Q: What does PBE+U give for tantalum ruthenium manganese oxide (TaRuMn₂O₈) (No. 44)?
A: The magnetic moment is 0.25 μB per atom.

Q: What does PBEsol give for CsKMnCl4Br2 (I-4m2)?
A: The magnetic moment is 0.33 μB per atom.

Task: estimate the PBEsol result for Cr₂GeMnS₆ (No. 146) (R3 chemical order, 75% hetero-pairs).
Answer: magnetic moment 0.70 μB per atom

Q: What does r2SCAN give for intermetallic Fe₂Pd₂Ni₅ (No. 12) (ε_biax = -1.5% in the (010) plane)?
A: The magnetic moment is 1.15 μB per atom.